Computed values

Crystal, Space group, System, Functional, Remark, Highest zone-center phonon [cm⁻¹]
ordered Si1.5Ge1.5N4, #166, -, GGA-PBEsol, without LO-TO splitting, 900
Sb2O5, C2/c, -, MACE-MPA-0 (machine-learned potential), without LO-TO splitting, 819
ordered CdSnAs0.5Sb1.5, #5, +1.5% uniaxial strain parallel to [100], r²SCAN, without LO-TO splitting, 203
B11 TiAu, P4/nmm, +2.4% uniaxial strain along [001], HISS, without LO-TO splitting, 327